Calculated properties

- Pb2UF8 (I4/mmm): hybrid DFT (HSE06) calculated energy band gap 3.26 eV
- Co2Ni (Immm): hybrid DFT (HSE06) calculated energy band gap 0.00 eV
- KSrOsO4 (I4mm): hybrid DFT (HSE06) calculated energy band gap 2.11 eV
- Mg7NiO8 (P4/mmm): GW (G0W0@r2SCAN) calculated energy band gap 5.00 eV
- KTl2AuO2 (Pnnm): hybrid DFT (HSE06) calculated energy band gap 0.97 eV
- CaC2O4N4H6 (P21/c): hybrid DFT (HSE06) calculated energy band gap 6.41 eV
- BaThN2 (P63/mmc): hybrid DFT (HSE06) calculated energy band gap 1.24 eV
- MgHg3Se4 (I-42m): GW (G0W0@HSE06) calculated energy band gap 1.10 eV
- TiNb3Se6 (P6322): hybrid DFT (HSE06) calculated energy band gap 0.19 eV
- Cr4WF12 (I4/mmm): hybrid DFT (HSE06) calculated energy band gap 2.41 eV
- weberite-type Gd3NbO7 (Cmcm): hybrid DFT (HSE06) calculated energy band gap 4.31 eV
- Tl3Ce3HfS8 (R-3m): hybrid DFT (HSE06) calculated energy band gap 1.97 eV
- InSb3Te6 (P21/m): hybrid DFT (HSE06) calculated energy band gap 0.34 eV
- C18H14ClP (P-1): hybrid DFT (HSE06) calculated energy band gap 4.17 eV
- Rb2CaPaSe4 (P2/m): hybrid DFT (HSE06) calculated energy band gap 2.21 eV
- LiYF4 (I41/a): GW (G0W0@r2SCAN) calculated energy band gap 12.51 eV; vs measured: band gap = 10.0 eV (scheelite)